Calculated properties

interstitial F at the (112)[1-10] symmetric tilt grain boundary in C11b WSi2, solute coverage of one atom per 0.82 nm²
functional: RPBE
remark: not checked against measurements
minimum segregation energy over all sites, referenced to an interstitial site in bulk WSi2 (negative = attractive): -3.16 eV

H_i at the tetragonal WSi2(110)/Ta-terminated WC-type TaN(0001) coincidence-lattice interface, A = 0.71 nm² per solute, coincidence lattice of 4:9 surface meshes, azimuthal rotation 0.2°, TaN strained by 3.1% and 2.3%
functional: RPBE
remark: not checked against measurements; an idealized interface, with no sites tried inside the TaN
minimum segregation energy over all sites, referenced to an interstitial site in bulk WSi2 (negative = attractive): -1.38 eV